crystal & space group & method & mean density of states in a window of roughly ±0.2 eV centred on E$_{F}$ [states/eV per atom] & VRH shear modulus G [GPa] & VRH-averaged elastic modulus E [GPa] & elastic stiffness coefficient c$_{11}$ [GPa] & elastic stiffness coefficient c$_{12}$ [GPa] & elastic stiffness coefficient c$_{13}$ [GPa] \\
\hline
Au$_{2}$Ni$_{3}$Sn$_{2}$ & No. 166 & DFT-PBEsol & 0.462 & 38.03 & 105.2 & 224.4 & 152.4 & 97.54 \\